DFT results

crystal & space group & case & functional & remark & result \\
\hline
La$_2$Ir$_3$CuAl$_4$ & C222 & - & r2SCAN & - & D(E) averaged from about 0.4 eV below to about 0.4 eV above E$_F$ 0.644 states/eV per atom \\
Au$_3$Cu$_2$ & R$\bar{3}$m & point defect Pt$_{Au}$ (next to 9 Au and 3 Cu), 1 in every 21 substituted & BEEF-vdW & - & D(E) averaged from about 0.4 eV below to about 0.4 eV above E$_F$ 0.311 states/eV per atom \\
1T-SiTe2 & P-3m1 & - & optB88-vdW & doubtful & D(E) averaged from about 0.4 eV below to about 0.4 eV above E$_F$ 0.429 states/eV per atom \\
La$_3$RuTe$_2$ & I4/mmm & point defect K$_{La}$ (6-fold site), 1 in every 15 substituted & MS-PBEl & - & D(E) averaged from about 0.4 eV below to about 0.4 eV above E$_F$ 0.414 states/eV per atom \\
Ti3TaNb3C7 & R3m & - & HSE12s & - & D(E) averaged from about 0.4 eV below to about 0.4 eV above E$_F$ 0.234 states/eV per atom \\
Au$_2$Cu$_2$Sn & P4/mbm & point defect Sb$_{Sn}$, 1 in every 6 substituted & PBEsol & - & D(E) averaged from about 0.4 eV below to about 0.4 eV above E$_F$ 0.270 states/eV per atom \\
Fe$_{13}$Si$_3$ & Pm$\bar{3}$m & neutral point defect V$_{Si}$, 32-atom simulation cell & PBEsol & - & D(E) averaged from about 0.4 eV below to about 0.4 eV above E$_F$ 0.978 states/eV per atom; spin polarization near the Fermi level 3.09 %; total spin moment m$_s$ of the cell 50.22 μ_B; highest spin moment of any atom 2.400 μ_B \\
Ta$_6$Mo$_5$Co & Immm & - & r2SCAN & - & D(E) averaged from about 0.4 eV below to about 0.4 eV above E$_F$ 0.591 states/eV per atom; modulus of rigidity (Hill average) 102.1 GPa; aggregate Young's modulus Y (VRH) 268.1 GPa; Poisson's ratio ν$_H$ in the Hill approximation 0.313; longitudinal sound speed in the polycrystalline material 5.201 km/s; polycrystalline transverse sound velocity 2.715 km/s \\
Ti$_2$Ag & I4/mmm & - & LDA & - & D(E) averaged from about 0.4 eV below to about 0.4 eV above E$_F$ 0.865 states/eV per atom \\
In$_2$AlTe$_4$ & I$\bar{4}$2m & point defect Zn$_{In}$, 1 in every 8 substituted & PBEsol & - & D(E) averaged from about 0.4 eV below to about 0.4 eV above E$_F$ 0.356 states/eV per atom \\
Ca$_3$Mg$_2$Au$_3$ & P6$_3$/mcm & neutral point defect Au$_{Mg}$, 32-atom simulation cell & AM05 & - & D(E) averaged from about 0.4 eV below to about 0.4 eV above E$_F$ 0.525 states/eV per atom \\
Ca3ScAu4 & P4/mmm & - & PBEsol & - & D(E) averaged from about 0.4 eV below to about 0.4 eV above E$_F$ 0.631 states/eV per atom \\
InB$_2$NSb$_2$ & Cm & - & PBEsol & doubtful: the average over energy may be far from the value at the Fermi level itself, and can even change the other way & D(E) averaged from about 0.4 eV below to about 0.4 eV above E$_F$ 0.108 states/eV per atom \\
SnAs & I4mm & - & TASK & - & D(E) averaged from about 0.4 eV below to about 0.4 eV above E$_F$ 0.240 states/eV per atom \\
Ni2CoRu3Si4 & P2/m & - & r2SCAN & - & D(E) averaged from about 0.4 eV below to about 0.4 eV above E$_F$ 0.645 states/eV per atom \\
Sr$_3$Ca$_5$ & Cmmm & point defect Y$_{Sr}$ (next to 10 Ca and 2 Sr), 16.7% Y substitution & PBEsol & - & D(E) averaged from about 0.4 eV below to about 0.4 eV above E$_F$ 1.396 states/eV per atom \\
Ti$_{16}$Cu$_2$Ag$_9$ & C2/m & closely spaced impurity pair & HSE06 & - & D(E) averaged from about 0.4 eV below to about 0.4 eV above E$_F$ 0.497 states/eV per atom \\
LaRh$_2$P$_2$ & P3$_2$21 & neutral point defect La$_{i}$, 30-atom simulation cell & r2SCAN & - & D(E) averaged from about 0.4 eV below to about 0.4 eV above E$_F$ 0.451 states/eV per atom \\
YScSe$_2$ & P4/mmm & neutral point defect Y$_{i}$, 32-atom simulation cell & LDA & doubtful: a label or description may not fit the structure that was computed & D(E) averaged from about 0.4 eV below to about 0.4 eV above E$_F$ 0.537 states/eV per atom \\
La2SbTe3 & P4/nmm & - & HSE06 & - & D(E) averaged from about 0.4 eV below to about 0.4 eV above E$_F$ 0.147 states/eV per atom \\
Li$_3$Ag$_6$Au$_2$ & C2/m & - & OFR2 & - & D(E) averaged from about 0.4 eV below to about 0.4 eV above E$_F$ 0.267 states/eV per atom \\
La$_2$Ru$_3$Ni & R$\bar{3}$m & point defect Sr$_{La}$, 1 in every 8 substituted & PBEsol & - & D(E) averaged from about 0.4 eV below to about 0.4 eV above E$_F$ 0.967 states/eV per atom \\
B2 VRu & Pm-3m & Zr substituting for V, 1 in 16 & r2SCAN & - & D(E) averaged from about 0.4 eV below to about 0.4 eV above E$_F$ 1.448 states/eV per atom \\
Hf$_3$Ge & P1 & point defect Si$_{Ge}$, 1 in every 8 substituted & HSE06 & - & D(E) averaged from about 0.4 eV below to about 0.4 eV above E$_F$ 0.617 states/eV per atom \\
Sr$_2$RuTlO$_6$ & C2/m & - & PBEsol & not the ground state; doubtful: the moment doesn't fit the electron count, so bands are partly filled on this k-mesh & D(E) averaged from about 0.4 eV below to about 0.4 eV above E$_F$ 0.221 states/eV per atom; spin polarization near the Fermi level 62.54 %; highest spin moment of any atom 1.595 μ_B \\
La$_3$Ru & Pnma & - & AM05 & - & D(E) averaged from about 0.4 eV below to about 0.4 eV above E$_F$ 1.148 states/eV per atom \\
Cu3Sn & P63/mmc & Pt substituting for Cu, 16.7% Pt & LDA & - & D(E) averaged from about 0.4 eV below to about 0.4 eV above E$_F$ 0.349 states/eV per atom \\
Sn$_5$Ge$_4$Si & Cm & neutral point defect V$_{Sn}$ (site 5 of 5), 30-atom simulation cell & OFR2 & - & D(E) averaged from about 0.4 eV below to about 0.4 eV above E$_F$ 0.276 states/eV per atom \\
TaB & Cmcm & Hf substituting for Ta, 1 in 14 & PBEsol & - & D(E) averaged from about 0.4 eV below to about 0.4 eV above E$_F$ 0.191 states/eV per atom \\
Pt$_5$AgSi & P4/mmm & point defect Al$_{Si}$, 1 in every 4 substituted & rMS-RPBEl & - & D(E) averaged from about 0.4 eV below to about 0.4 eV above E$_F$ 0.737 states/eV per atom \\
Ba$_2$Mg$_3$Si$_4$ & P$\bar{1}$ & point defect Ga$_{Si}$ (site 2 of 4), 1 in every 16 substituted & PBEsol & - & D(E) averaged from about 0.4 eV below to about 0.4 eV above E$_F$ 0.289 states/eV per atom \\
Ta$_2$WMoSe$_8$ & P$\bar{6}$m2 & point defect P$_{Se}$ (site 2 of 4), 1 in every 32 substituted & rVV10 & - & D(E) averaged from about 0.4 eV below to about 0.4 eV above E$_F$ 0.463 states/eV per atom \\